Simulation summary

| Compound | Space group | System | Method | Remark | Result |
|---|---|---|---|---|---|
| Zr2TiMo3N6 | P312 | - | DFT-HSE06 | - | lowest optical phonon at the zone centre (negative if imaginary) -152.8 cm⁻¹ |
| Cs$_3$F$_2$Br | P$\bar{3}$m1 | -1.5% (10$\bar{1}$0) biaxial strain | PBEsol+D3 | - | energy relative to the unstrained cell 1.344 meV/atom; mean in-plane stress, positive in tension -0.463 GPa |
| CaCoF$_6$ | R$\bar{3}$m | - | DFT-r2SCAN | - | energy of formation -2.7 eV/atom |
| Sc$_4$BiAs$_2$Te | Cmmm | - | DFT-HSE06 | - | longitudinal speed of sound in a polycrystal 4.948 km/s; transverse speed of sound in a polycrystal 2.900 km/s; elastic Debye temperature 335.6 K |
| V4Cr | I4/m | - | RPA@r2SCAN | - | energy of formation 0.0 eV/atom |
| Ba$_4$SbI$_4$Cl | Immm | - | DFT-HSE06 | doubtful | mean electron mass 0.48 m_e |
| ZnFeSe$_2$ | P$\bar{4}$m2 | - | rVV10 | not the ground state | net moment 1.0 μB/atom |
| AlGa2NAs2 | Imm2 | +0.75% uniaxial strain along [100] | DFT-r2SCAN | - | lowest optical phonon at the zone centre (negative if imaginary) 73.70 cm⁻¹ |